r2SCAN meta-GGA predicts that Y4CuIn (space group No. 15) has an electric field gradient V_zz at Cu of -4.41 ×10²¹ V/m², an EFG asymmetry parameter η at the Cu site of 0.09, an unsigned quadrupole coupling constant (QCC) of Cu of 23.5 MHz, a highest Cu NQR frequency of 11.8 MHz, an electric field gradient V_zz at In of -7.96 ×10²¹ V/m² and an EFG asymmetry parameter η at the In site of 0.93.

r²SCAN+rVV10 gives Ba3SrTe4 (space group Cmmm) an electric field gradient V_zz at Sr of 0.27 ×10²¹ V/m², an EFG asymmetry parameter η at the Sr site of 0.54, an unsigned quadrupole coupling constant (QCC) of Sr of 2.00 MHz and a highest Sr NQR frequency of 0.324 MHz.

r²SCAN+rVV10 gives C10H7ClO (space group No. 33) an electric field gradient V_zz at O of 14.4 ×10²¹ V/m², an EFG asymmetry parameter η at the O site of 0.75, an unsigned quadrupole coupling constant (QCC) of O of 8.89 MHz, a highest O NQR frequency of 2.45 MHz, an electric field gradient V_zz at Cl of 34.6 ×10²¹ V/m² and an EFG asymmetry parameter η at the Cl site of 0.10.

r²SCAN+rVV10 predicts that C10H6Cl4CuF2N2 (space group No. 2) has an electric field gradient V_zz at Cu of -11.8 ×10²¹ V/m², an EFG asymmetry parameter η at the Cu site of 0.14, an unsigned quadrupole coupling constant (QCC) of Cu of 62.8 MHz and a highest Cu NQR frequency of 31.5 MHz.

r2SCAN meta-GGA gives Zn5Ga2Al4 (space group C2/m) an electric field gradient V_zz at Ga of 2.54 ×10²¹ V/m², an EFG asymmetry parameter η at the Ga site of 0.38, an unsigned quadrupole coupling constant (QCC) of Ga of 10.5 MHz and a highest Ga NQR frequency of 5.37 MHz.

r2SCAN meta-GGA predicts that LaPdSn3 (space group No. 31) has an electric field gradient V_zz at La of -8.90 ×10²¹ V/m², an EFG asymmetry parameter η at the La site of 0.56, an unsigned quadrupole coupling constant (QCC) of La of 44.3 MHz, a highest La NQR frequency of 9.18 MHz, an electric field gradient V_zz at Pd of -4.36 ×10²¹ V/m² and an EFG asymmetry parameter η at the Pd site of 0.07.

r2SCAN meta-GGA gives Cu2Zn6Al (space group C2/m) an electric field gradient V_zz at Cu of -1.46 ×10²¹ V/m², an EFG asymmetry parameter η at the Cu site of 0.56, an unsigned quadrupole coupling constant (QCC) of Cu of 7.75 MHz, a highest Cu NQR frequency of 4.07 MHz, an electric field gradient V_zz at Al of 5.63 ×10²¹ V/m² and an EFG asymmetry parameter η at the Al site of 0.00.

r2SCAN meta-GGA gives MnCoAs2 (space group No. 58) an electric field gradient V_zz at Mn of -3.61 ×10²¹ V/m², an EFG asymmetry parameter η at the Mn site of 0.17, an unsigned quadrupole coupling constant (QCC) of Mn of 28.8 MHz, a highest Mn NQR frequency of 8.59 MHz, an electric field gradient V_zz at Co of 2.31 ×10²¹ V/m² and an EFG asymmetry parameter η at the Co site of 0.41.